Simulation summary

Calculations on Sb(0001) on β-NaFeO2-type LiGaO2(010) with r2SCAN+rVV10 with HSE06 band edges yield an E_c − E_F at the interface of 1.75 eV.
With r2SCAN+rVV10 with HSE06 band edges, we obtain for RuB2(001) (Pmmn) on top of BaGeO3(001) (P2_12_12_1) (remark: this method failed a lab check: a barrier's change between two metals on one substrate) an E_c − E_F at the interface of 0.265 eV and an E_F − E_v at the interface of 5.24 eV.
With r2SCAN+rVV10 with HSE06 band edges, we obtain for NiSi(111) (Pnma) on top of Sm2O2S(01-11) (P-3m1) (remark: this method failed a lab check: a barrier's change between two metals on one substrate; 4f levels left out) an E_c − E_F at the interface of 1.53 eV and an E_F − E_v at the interface of 2.40 eV.
Calculations on Fm-3m Au(100) on Fm-3m LaP(100) with r2SCAN+rVV10 with HSE06 band edges (remark: this method failed a lab check: a barrier's change between two metals on one substrate) yield an E_c − E_F at the interface of -0.301 eV and an E_F − E_v at the interface of 0.376 eV.
With r2SCAN+rVV10 with HSE06 band edges, we obtain for MoSi2(110) (I4/mmm) on top of Ga2Se3(010) (Cc) (remark: this method failed a lab check: a barrier's change between two metals on one substrate) an E_c − E_F at the interface of 0.958 eV and an E_F − E_v at the interface of 1.10 eV.
With r2SCAN+rVV10 with HSE06 band edges, we obtain for NiB(010) (Cmcm) on top of Cu2CdGeTe4(001) (I-42m) (remark: this method failed a lab check: a barrier's change between two metals on one substrate) an E_c − E_F at the interface of 0.200 eV and an E_F − E_v at the interface of 0.326 eV.
With r2SCAN with HSE06 band edges, we obtain for MoSi2 on AlSb(001) (remark: this method failed a lab check: a barrier's change between two contacts on one III–V crystal; this method failed a lab check: a barrier's change between two nitrides or other such compounds on Si or Ge) an E_c − E_F at the interface of 1.04 eV and an E_F − E_v at the interface of 0.527 eV.
Calculations on Mo(100) (Im-3m) on top of LiH(100) (Fm-3m) with r2SCAN+rVV10 with HSE06 band edges (remark: this method failed a lab check: a barrier's change between two metals on one substrate) yield an E_c − E_F at the interface of 0.266 eV and an E_F − E_v at the interface of 3.70 eV.
Calculations on P6/mmm VB2(10-11) on R-3 CaPdF6(01-12) with r2SCAN+rVV10 with HSE06 band edges (remark: this method failed a lab check: a barrier's change between two metals on one substrate) yield an E_c − E_F at the interface of 1.02 eV and an E_F − E_v at the interface of 3.41 eV.
Calculations on Fm-3m Au(111) on P63/mmc TlInS2(0001) with r2SCAN+rVV10 with HSE06 band edges (remark: this method failed a lab check: a barrier's change between two metals on one substrate) yield an E_c − E_F at the interface of 0.310 eV and an E_F − E_v at the interface of 0.473 eV.
With r2SCAN+rVV10 with HSE06 band edges, we obtain for CoPt(001) (P4/mmm) on top of WO3(001) (P4/nmm) (remark: this method failed a lab check: a barrier's change between two metals on one substrate) an E_c − E_F at the interface of -0.973 eV and an E_F − E_v at the interface of 2.64 eV.
With r2SCAN+rVV10 with HSE06 band edges, we obtain for W2B(001) (I4/mcm) on top of Sr4As2O(001) (I4/mmm) (remark: this method failed a lab check: a barrier's change between two metals on one substrate) an E_c − E_F at the interface of 0.0630 eV and an E_F − E_v at the interface of 1.69 eV.